At the RPBE level, Cd replacing Ga (Cd_Ga) in indium gallium zinc oxide (InGaZnO₄) [R3m] (1 in 4) shows a net spin moment of the cell of 0.995 μB and a largest spin moment on one atom of 0.232 μB.
According to PBEsol+D3, In replacing Ge (In_Ge) in ilmenite-type zinc metagermanate (1 in 8) has a net spin moment of the cell of 1 μB and a largest spin moment on one atom of 0.100 μB.